O vacancy near the amorphous Y₂O₃/amorphous SiO₂ interface, 2.7 Å into the amorphous Y2O3 from interface 1, at a site bonded to 4 Y by r2SCAN (remark: one site in one model; shallow levels aren't counted; the defect moves or rebonds away from this site; a lower structure may be missing) → stable charge state at the VBM of amorphous Y₂O₃ 2 e, stable defect charge for the Fermi level at the bottom of the conduction band of amorphous Y₂O₃ -1 e